According to r2SCAN+rVV10, amorphous Zn43In33Ga24 oxide (remark: a learned potential made the glass) has a density d of 6.01 g/cm³.

At the r2SCAN+rVV10 level, amorphous Ge20P10Se70 (remark: a learned potential made the glass) shows a density d of 4.01 g/cm³.

According to r2SCAN+rVV10, melt-quenched amorphous Hf<sub>0.56</sub>Nb<sub>0.22</sub>La<sub>0.16</sub>Y<sub>0.06</sub>O<sub>2</sub> (remark: a learned potential made the glass) has a volumetric mass density of 7.392 g/cm³, a Young's modulus of 114.388 GPa, a mean coordination of the cations of 6.375, a mean bond length of 2.164 Å and a formation energy per atom of -3.556 eV per atom.

At the r2SCAN+rVV10 level, amorphous La50Y22Hf16Zr12 oxide (remark: a learned potential made the glass) shows a volumetric mass density of 6.411 g/cm³, a Young's modulus of 102.103 GPa, a mean coordination of the cations of 6.454, a mean bond length of 2.339 Å and a formation energy per atom of -3.744 eV per atom.